gas-phase abstraction ScCp2Cl + CH3 → ScCp2 + CH3Cl
functional: ωB97X-D3(BJ)
Hirshfeld partial charge on the Sc atom of the first product: 0.34 e
length of the newly formed C–Cl bond in the second product: 1.77 Å
second-product Mayer bond order for the newly created C–Cl bond: 0.97
Hirshfeld (stockholder) charge on the second product's C atom: -0.08 e

gas-phase abstraction Sc(Me-amd)Cp2 + H → Sc(CH3NC(CH2)NCH3)Cp2 + H2, Me-amd: N,N'-dimethylacetamidinate
functional: ωB97X-D3(BJ)
Hirshfeld partial charge on the Sc atom of the first product: 0.42 e
length of the hydrogen–hydrogen bond formed in the second reaction product: 0.76 Å
Mayer bond order of the new H-H bond in the second product: 1.00